## MnAg2Ga [P4/mmm]
LDA results
magnetic moment per atom: 0.00 Bohr magnetons per atom

## Pd2Al [P63/mmc]
PET-MAD-S 1.6 (machine-learned potential) results
volume: 14.5 Å³/atom